Calculated properties

We ran r2SCAN on the C4Si3W (010) surface (space group Cm) (t_film = 4.6 Å) and found that its conduction band minimum below the vacuum level is 4.73 eV. When an atomically thin sheet of SSe7Sn4 (space group Cm) (1L) is calculated with HSE06+D3(BJ) (remark: doubtful), the conduction band minimum below the vacuum level is 5.03 eV.